Compound & Space group & System & Theory & Remark & Relative energy taking the P$\bar{6}$m2 atomic ordering with 33% unlike-species pairs as zero [meV per atom] \\
\hline
trigonal ordered GaTe$_{0.5}$Se$_{0.5}$ & P3m1 & P3m1-type order, 33% pairs of dissimilar atoms & MS1 & doubtful: it includes the strain energy of another functional's geometry & 1.258 \\
trigonal ordered InTe$_{0.5}$Se$_{0.5}$ & P3m1 & P3m1-type order, 17% pairs of dissimilar atoms & rev-vdW-DF2 & - & 0.993 \\